Calculated properties

[HSE06 (partly with r2SCAN force constants) + T-matrix and Boltzmann transport] diamond (C), substitutional Pt (Pt_C), defect charge +1, spin moment 1 μB, 1×10²⁰ defects per cm³, phonon-electron scattering not included (remark: the same calculation in r2SCAN missed its lab check on dopants that give free carriers; leaves out scattering by the defect's spin or reorientation; rough, as its electronic state depends on the k-points; the force constants are rough): mean phonon-defect scattering rate from the mass change alone (4 THz) = 30 ns⁻¹, mean phonon-defect scattering rate from the mass change alone (6 THz) = 1600 ns⁻¹, mean phonon-defect scattering rate from the mass change alone (8 THz) = 230 ns⁻¹, mean phonon-defect scattering rate from the mass change alone (12 THz) = 76 ns⁻¹, mean phonon-defect scattering rate from the mass change alone (16 THz) = 55 ns⁻¹, mean phonon-defect scattering rate from the mass change alone (24 THz) = 75 ns⁻¹
[PBEsol (partly with r2SCAN force constants) + T-matrix and Boltzmann transport] 4H-SiC (P63mc), Cu on C's site, 4H polytype, quasi-cubic (k) C site, charge +3, Cu relaxed off the site, no free-carrier scattering, 1e20 defects/cm³ (remark: the same calculation in r2SCAN missed its lab check on dopants that give free carriers; from a small supercell, whose images affect the defect strongly): mean phonon-defect scattering rate from the mass change alone (2 THz) = 0.32 ns⁻¹, mean phonon-defect scattering rate from the mass change alone (3 THz) = 2.0 ns⁻¹, mean phonon-defect scattering rate from the mass change alone (4 THz) = 9.1 ns⁻¹, mean phonon-defect scattering rate from the mass change alone (6 THz) = 140 ns⁻¹, mean phonon-defect scattering rate from the mass change alone (8 THz) = 92 ns⁻¹, mean phonon-defect scattering rate from the mass change alone (12 THz) = 55 ns⁻¹
[r2SCAN + T-matrix and Boltzmann transport] corundum-type Ga2O3, substitutional Sb impurity at the Ga site (Sb_Ga), q = +2, n_def = 1 × 10²⁰ cm⁻³, no scattering by free carriers (remark: this method missed its lab check on dopants that give free carriers): mean phonon-defect scattering rate from the mass change alone (1.5 THz) = 0.16 ns⁻¹, mean phonon-defect scattering rate from the mass change alone (2 THz) = 0.65 ns⁻¹, mean phonon-defect scattering rate from the mass change alone (3 THz) = 8.2 ns⁻¹, mean phonon-defect scattering rate from the mass change alone (4 THz) = 35 ns⁻¹, mean phonon-defect scattering rate from the mass change alone (6 THz) = 23 ns⁻¹, mean phonon-defect scattering rate from the mass change alone (8 THz) = 24 ns⁻¹
[PBEsol (partly with r2SCAN force constants) + T-matrix and Boltzmann transport] alpha-Al2O3 (R-3c, #167), substitutional vanadium impurity at the Al site, defect charge -1, spin moment 3 μB, concentration 1·10²⁰ cm⁻³, neglecting scattering by free electrons and holes (remark: the same calculation in r2SCAN missed its lab check on dopants that give free carriers; leaves out scattering by the defect's spin or reorientation): mean phonon-defect scattering rate from the mass change alone (2 THz) = 0.069 ns⁻¹, mean phonon-defect scattering rate from the mass change alone (3 THz) = 0.43 ns⁻¹, mean phonon-defect scattering rate from the mass change alone (4 THz) = 1.8 ns⁻¹, mean phonon-defect scattering rate from the mass change alone (6 THz) = 29 ns⁻¹, mean phonon-defect scattering rate from the mass change alone (8 THz) = 57 ns⁻¹, mean phonon-defect scattering rate from the mass change alone (12 THz) = 27 ns⁻¹
[HSE06 (partly with r2SCAN force constants) + T-matrix and Boltzmann transport] wurtzite AlN, substitutional Pt impurity at the Al site (Pt_Al), charge q = 0, 2S = 3, n_def = 1×10²⁰ cm⁻³ (remark: the same calculation in r2SCAN missed its lab check; leaves out scattering by the defect's spin or reorientation): mean phonon-defect scattering rate from the mass change alone (2 THz) = 9.0 ns⁻¹, mean phonon-defect scattering rate from the mass change alone (3 THz) = 190 ns⁻¹, mean phonon-defect scattering rate from the mass change alone (4 THz) = 500 ns⁻¹, mean phonon-defect scattering rate from the mass change alone (6 THz) = 83 ns⁻¹, mean phonon-defect scattering rate from the mass change alone (8 THz) = 57 ns⁻¹, mean phonon-defect scattering rate from the mass change alone (12 THz) = 76 ns⁻¹
[PBEsol (partly with r2SCAN force constants) + T-matrix and Boltzmann transport] wurtzite ZnO (P63mc), P on O's site, neutral, 1 unpaired electron, 1e20 defects/cm³ (remark: the same calculation in r2SCAN missed its lab check; leaves out scattering by the defect's spin or reorientation; the change in the bonds probably reaches beyond the atoms calculated; the longest shear waves are probably too slow; sensitive to a small gap between the defect's levels): mean phonon-defect scattering rate from the mass change alone (0.5 THz) = 0.00065 ns⁻¹, mean phonon-defect scattering rate from the mass change alone (1 THz) = 0.0096 ns⁻¹
[r2SCAN + T-matrix and Boltzmann transport] ZnInGaO4 (R3m), La on Zn's site, ordered model, charge +1, no free-carrier scattering, 1e20 defects/cm³ (remark: this method missed its lab check on dopants that give free carriers; the real, disordered material conducts heat much less well): mean phonon-defect scattering rate from the mass change alone (0.5 THz) = 0.0068 ns⁻¹, mean phonon-defect scattering rate from the mass change alone (1 THz) = 0.13 ns⁻¹, mean phonon-defect scattering rate from the mass change alone (1.5 THz) = 0.97 ns⁻¹, mean phonon-defect scattering rate from the mass change alone (2 THz) = 7.2 ns⁻¹, mean phonon-defect scattering rate from the mass change alone (3 THz) = 39 ns⁻¹, mean phonon-defect scattering rate from the mass change alone (4 THz) = 41 ns⁻¹
[HSE06 (partly with r2SCAN force constants) + T-matrix and Boltzmann transport] bixbyite In2O3 (Ia-3), V on In's site, C2-symmetric In site, charge +2, no free-carrier scattering, 1e20 defects/cm³ (remark: the same calculation in r2SCAN missed its lab check on dopants that give free carriers): mean phonon-defect scattering rate from the mass change alone (0.5 THz) = 0.0045 ns⁻¹, mean phonon-defect scattering rate from the mass change alone (1 THz) = 0.068 ns⁻¹, mean phonon-defect scattering rate from the mass change alone (1.5 THz) = 0.34 ns⁻¹, mean phonon-defect scattering rate from the mass change alone (2 THz) = 1.0 ns⁻¹, mean phonon-defect scattering rate from the mass change alone (3 THz) = 5.9 ns⁻¹, mean phonon-defect scattering rate from the mass change alone (4 THz) = 24 ns⁻¹
[r2SCAN + T-matrix and Boltzmann transport] zinc-blende Ge0.5Si0.5, substitutional Al impurity at the Ge site (Al_Ge), ordered cell, defect charge -1, defect density 1e20 cm⁻³, scattering by free carriers not included (remark: this method missed its lab check on dopants that give free carriers; the real, disordered material conducts heat much less well): mean phonon-defect scattering rate from the mass change alone (0.5 THz) = 0.0038 ns⁻¹, mean phonon-defect scattering rate from the mass change alone (1 THz) = 0.061 ns⁻¹, mean phonon-defect scattering rate from the mass change alone (1.5 THz) = 0.32 ns⁻¹, mean phonon-defect scattering rate from the mass change alone (2 THz) = 1.1 ns⁻¹, mean phonon-defect scattering rate from the mass change alone (3 THz) = 11 ns⁻¹, mean phonon-defect scattering rate from the mass change alone (4 THz) = 42 ns⁻¹